Calculated properties

rev-vdW-DF2 gives AlI₃ on Al/Rh-terminated RhAl(110) with 5.9 preadsorbed Cl atoms/nm² (1.01 nm² cell) (remark: this method missed its lab check on clean surfaces; an adsorbate has partly split; a ligand has nearly left the adsorbed molecule) an E_ads (negative if bound) of -2.01 eV. HSE06 ΔSCF on r2SCAN+rVV10 geometries gives an N atom (in C8H17FeN2; bonded to 2 C and Fe; accepting an H bond from O; one of 2 alike) of the adsorbed product of the step O-H* + Fe(iPr-amd)2 → O-Fe(iPr-amd)* + HiPr-amd (iPr-amd = N,N'-diisopropylacetamidinato) on α-cristobalite SiO2(101) with 4.9 single silanols per nm² (coverage 0.61 per nm²) (remark: its lab check passed, but had no case like this; the product may have lower forms; less sure, as electrons probably drifted into a level that the hole pulls down) a BE(N 1s) relative to E_vac of the surface prior to adsorption (single-line experimental calibration) of 403.17 eV.